DFT results

* ordered NiP0.5As0.5 in #187, +3% (0001) biaxial strain, out-of-plane dimension fixed: PET-OMAD-S (machine-learned potential) (remark: without LO-TO splitting) highest Γ-point phonon frequency 308 cm^-1